Simulation summary

Ni2Ge(001)/AlN(10-10) interface
functional: r2SCAN+rVV10
smallest cross-interface atomic separation: 1.89 Å
interface dipole: 0.249 eV

CrO2(101)/Cu3Al(100) interface
functional: r2SCAN+rVV10
ideal work of separation: 2.88 J m⁻²
smallest cross-interface atomic separation: 1.81 Å
contact potential difference: 0.988 eV

Fm-3m LiBr(100) on Fm-3m BaTe(100)
functional: r2SCAN+rVV10
ideal work of separation: 0.299 J m⁻²
smallest cross-interface atomic separation: 2.88 Å
interface dipole: 0.627 eV

InxGa1−xAs (x = 0.9375)/In0.75Al0.25As0.5P0.5 heterojunction, pseudomorphic on InAs(001)
functional: HSE06 with spin–orbit coupling
electron barrier from In0.9375Ga0.0625As into In0.75Al0.25As0.5P0.5: 0.546 eV
hole barrier from In0.9375Ga0.0625As into In0.75Al0.25As0.5P0.5: 0.174 eV
calculated energy gap of In0.9375Ga0.0625As: 0.277 eV
calculated energy gap of In0.75Al0.25As0.5P0.5: 0.997 eV

BIr2Mg2 (#71)
functional: DFT (r2SCAN)
shear modulus G: 53 GPa
Young modulus: 141 GPa

Al0.125Ga0.875N/GaN on AlN(0001)
functional: HSE06 with spin–orbit coupling
electron barrier from Al0.125Ga0.875N into GaN: -0.143 eV
calculated energy gap of Al0.125Ga0.875N: 3.58 eV
calculated energy gap of GaN: 3.32 eV

Cu2Mg7S8 (#164)
functional: DFT (PBEsol)
net spin moment: 0.00 μB/atom

I4/mcm Ni2B(101) on P63mc GaN(10-10)
functional: r2SCAN+rVV10
smallest cross-interface atomic separation: 1.45 Å
interface dipole: 0.280 eV

Pt3Sn(111)/WO3(−101) interface
functional: r2SCAN+rVV10
interfacial distance: 2.17 Å

Pt2Ge3(100)/t-HfO2(101) interface
functional: r2SCAN+rVV10
smallest cross-interface atomic separation: 2.20 Å
interface dipole: -0.0636 eV

LiCl(100)/SrZn2P2(0001) interface
functional: r2SCAN+rVV10
ideal work of separation: 0.398 J m⁻²
smallest cross-interface atomic separation: 2.66 Å
interface dipole: -0.601 eV

Au(001)/Sr-terminated SrZrO3(101) interface
functional: r2SCAN+rVV10 with HSE06 band edges
Schottky barrier Φn: 2.59 eV

LiBr(100)/IrP3(110) interface, fit 2
functional: r2SCAN+rVV10
ideal work of separation: 0.534 J m⁻²
smallest cross-interface atomic separation: 2.53 Å
interface dipole: -0.956 eV

Pca21 ZrO2(110) on F-43m CdS(110)
functional: r2SCAN+rVV10
ideal work of separation: 0.893 J m⁻²
smallest cross-interface atomic separation: 2.17 Å
interface dipole: -1.03 eV

NbSi2(10-10)/Ge(110) interface, fit 2
functional: r2SCAN+rVV10
remark: this method failed a lab check: work of separation
ideal work of separation: 2.33 J m⁻²

MgCl2(0001)/Bi2S3(100) interface
functional: r2SCAN+rVV10
ideal work of separation: 0.153 J m⁻²
smallest cross-interface atomic separation: 3.27 Å
interface dipole: -0.0429 eV

amorphous SiO2/HfO2 with an oxide layer of 75% Al and 25% Sr
functional: DFT (r2SCAN)
remark: a learned potential made the glass
Vt shift: -0.218 V
added thickness: 2.09 Å
energy per cation relative to the crystalline oxide: -0.109 eV

PrCd(110)/rhombohedral LaAlO3(10-14) interface
functional: r2SCAN+rVV10
remark: this method failed a lab check: work of separation
ideal work of separation: 2.07 J m⁻²

C2/c Pd5B2(100) on F-43m BAs(110)
functional: r2SCAN+rVV10
remark: this method failed a lab check: work of separation
ideal work of separation: 2.20 J m⁻²

t-ZrO2(001)/CdCN2(01-12), fit 2
functional: r2SCAN+rVV10 with HSE06 band edges
hole barrier from ZrO2 into CdCN2: -2.12 eV
electron barrier from CdCN2 into ZrO2: -0.0286 eV

Mn2Fe3Si (P63/mmc)
functional: DFT (r2SCAN)
K0: 126 GPa

R-3m Bi(01-12) on Pm-3m BaSnO3(100)
functional: r2SCAN+rVV10
smallest cross-interface atomic separation: 2.43 Å
interface dipole: -0.376 eV

La2O2Se(01-11)/La2O2S(01-11)
functional: r2SCAN+rVV10 with HSE06 band edges
hole barrier from La2O2Se into La2O2S: 0.851 eV
electron barrier from La2O2S into La2O2Se: 0.0298 eV

F-43m GaP(100) on I-42d CaGeN2(001)
functional: r2SCAN+rVV10 with HSE06 band edges
hole barrier from GaP into CaGeN2: 1.13 eV
electron barrier from CaGeN2 into GaP: -0.669 eV

F-43m GaP(111)B on R-3m Ca2PI(0001)
functional: r2SCAN+rVV10
ideal work of separation: 0.116 J m⁻²
smallest cross-interface atomic separation: 2.54 Å
interface dipole: -0.262 eV

niobium(II) sulfide (NbS) (#187)
functional: DFT (r2SCAN)
remark: the crystal is unstable
energy liberated by reaction with solid Al: 2.19 eV per Al atom

cubic ZnS(111)B/GaSe(0001) [P6_3/mmc] interface, fit 2
functional: r2SCAN+rVV10
ideal work of separation: 0.470 J m⁻²
smallest cross-interface atomic separation: 2.47 Å
interface dipole: 0.715 eV

Zr(0001)/K-terminated KMgF3(001) interface
functional: r2SCAN+rVV10 with HSE06 band edges
Schottky barrier Φn: 2.56 eV

KAs(001)/cubic GaN(100) interface
functional: r2SCAN+rVV10
ideal work of separation: 1.53 J m⁻²
smallest cross-interface atomic separation: 2.47 Å
interface dipole: -3.14 eV

Fm-3m Rb2S(111) on I4/mmm Na2HgO2(001), fit 3
functional: r2SCAN+rVV10 with HSE06 band edges
hole barrier from Rb2S into Na2HgO2: 0.692 eV
electron barrier from Na2HgO2 into Rb2S: 0.862 eV

Rh(001)/Mg2SiO4(100) interface
functional: r2SCAN+rVV10
remark: this method failed a lab check: a work of adhesion's change between two substrates
ideal work of separation: 1.12 J m⁻²
metal–substrate work of adhesion Wa (not exceeding 2σ_metal): 1.12 J m⁻²
angle of contact: 130 degrees

WN(10-10)/rhombohedral Al2O3(11-23) interface, fit 4
functional: r2SCAN+rVV10
smallest cross-interface atomic separation: 1.99 Å
interface dipole: -0.589 eV